DFT results

With optB86b-vdW, we obtain for InPd in #221 an atomic volume of 17.6 Å³ per atom.